Benchmark for Chevrel-phase KMo6S8

### Lattice constant a
| source | value | notes |
|---|---|---|
| DFT (r2SCAN) | 9.335 Å | calculated |
| measured | 9.24 Å | rhombohedral, hexagonal axes |

### Lattice constant c
| source | value | notes |
|---|---|---|
| DFT (r2SCAN) | 11.7 Å | calculated |
| measured | 11.57 Å | rhombohedral, hexagonal axes |

### Band gap
| source | value | notes |
|---|---|---|
| DFT (r2SCAN) | 0.00 eV | calculated |
| hybrid DFT (HSE06) | 0.00 eV | calculated |
| measured | 0 eV | Chevrel, a metal, no gap |